Computed values

- HgNaFrSe2 [Cmme]: r2SCAN+rVV10 mean Bader charge (Fr) 0.81 e, mean Bader charge (Na) 0.83 e, mean Bader charge (Hg) 0.22 e, mean Bader charge (Se) -0.93 e
- MnRbSb [P4/nmm]: r2SCAN+rVV10 mean Bader charge (Rb) 0.72 e, mean Bader charge (Mn) 0.69 e, mean Bader charge (Sb) -1.41 e
- HgRa3Ge2O8 [P-3m1]: r2SCAN mean Bader charge (Ra) 1.65 e, mean Bader charge (Hg) 1.13 e, mean Bader charge (Ge) 2.37 e, mean Bader charge (O) -1.35 e
- C14H20Br2O2 [P21/c]: r2SCAN+rVV10 mean Bader charge (C) 0.15 e, mean Bader charge (H) 0.02 e, mean Bader charge (O) -1.16 e, mean Bader charge (Br) -0.05 e
- Pd2YCa2 [P4/mbm]: r2SCAN mean Bader charge (Ca) 1.30 e, mean Bader charge (Y) 0.89 e, mean Bader charge (Pd) -1.74 e
- C8H5N5 [P-1]: r2SCAN+rVV10 mean Bader charge (C) 0.70 e, mean Bader charge (H) 0.13 e, mean Bader charge (N) -1.26 e
- TmDyLi2Se4 [P2/m]: r2SCAN mean Bader charge (Li) 0.91 e, mean Bader charge (Dy) 1.88 e, mean Bader charge (Tm) 1.91 e, mean Bader charge (Se) -1.40 e
- Na3V3O8 [C2/m]: r2SCAN+U mean Bader charge (Na) 0.89 e, mean Bader charge (V) 2.18 e, mean Bader charge (O) -1.15 e
- SnTaZr [I4/mmm]: r2SCAN mean Bader charge (Zr) 1.31 e, mean Bader charge (Ta) 0.19 e, mean Bader charge (Sn) -1.50 e
- Rh2YSi4 [Pnma]: r2SCAN mean Bader charge (Y) 1.64 e, mean Bader charge (Rh) -1.39 e, mean Bader charge (Si) 0.29 e
- Ti3NiZnMgO9 [P3]: r2SCAN+U mean Bader charge (Mg) 1.77 e, mean Bader charge (Zn) 1.40 e, mean Bader charge (Ni) 1.36 e, mean Bader charge (Ti) 2.35 e, mean Bader charge (O) -1.29 e
- Sr2BaF8 [Immm]: r2SCAN mean Bader charge (Ba) 1.74 e, mean Bader charge (Sr) 1.74 e, mean Bader charge (F) -0.65 e
- AuCu4La [F-43m]: r2SCAN mean Bader charge (La) 1.44 e, mean Bader charge (Cu) -0.16 e, mean Bader charge (Au) -0.80 e
- Ga3Rh4Mn [R-3m]: r2SCAN mean Bader charge (Mn) 0.88 e, mean Bader charge (Rh) -0.69 e, mean Bader charge (Ga) 0.62 e
- AlInCu2Ni2Ti2 [P-4m2]: r2SCAN mean Bader charge (Ti) 1.36 e, mean Bader charge (Ni) -1.24 e, mean Bader charge (Cu) -0.86 e, mean Bader charge (In) -0.04 e, mean Bader charge (Al) 1.53 e
- Bi3AlO6 [Cmc21]: r2SCAN mean Bader charge (Bi) 1.95 e, mean Bader charge (Al) 2.54 e, mean Bader charge (O) -1.40 e